NbW₂Pt₂Al₄ (space group C222), at p = 4 GPa | DFT-LDA | calculated band gap: 0.00 eV
InCoS₂ (space group R3̄m) | mBEEF | calculated band gap: 0.00 eV
WTa₃Te₈ (space group P6̄m2), at p = 8 GPa | HSE | calculated band gap: 0.00 eV
Na5NpO6 (space group C2/m), +0.75% biaxial strain in the (100) plane | DD-RSH-CAM | calculated band gap: 5.63 eV
Hf₂Zr₂C₃O (space group R3̄m), at p = 5 GPa | HISS+SOC | calculated band gap: 0.00 eV
CsTlIn₂ICl₃ (space group Pm) | PBEsol+D3(BJ) | calculated band gap: 2.22 eV
SrCu₂GeSb₂ (space group P3̄m1), biaxially strained by +1% in the (0001) plane | HSE | calculated band gap: 0.00 eV
MgHF (space group P4/nmm) | GGA-PBEsol | calculated band gap: 1.18 eV
WSnSeS₃, two-dimensional structure | r2SCAN+rVV10 | calculated band gap: 0.00 eV
AsS3F (space group Pc) | HSE06+D3 | calculated band gap: 2.62 eV
Ca₂Ni₃ (space group P3̄m1), using the Sr₂Ni₃ cell parameters | HSE | calculated band gap: 0.00 eV
HfZr2S4Se2 (space group P-3m1) | r2SCAN+D3(BJ) | calculated band gap: 0.85 eV